DFT results

| Formula | Symmetry | System | Theory | Result |
|---|---|---|---|---|
| lanthanum vanadium molybdenum nitride La2VMoN4 | P-6m2, no. 187 | with the lattice vectors of La2TiMoN4 | PBEsol | mean distance to the nearest neighbour 2.240 Å; mean distance from the V site to its 6 nearest neighbours 2.146 Å |
| intermetallic Ni2Cu5 | R-3m, no. 166 | (0001) biaxial strain, ε = -2.4% | LDA | density of states within about 0.2 eV of the Fermi level 0.494 states/eV per atom; energy relative to the unstrained cell 17.15 meV/atom; mean in-plane stress, positive in tension -11.30 GPa |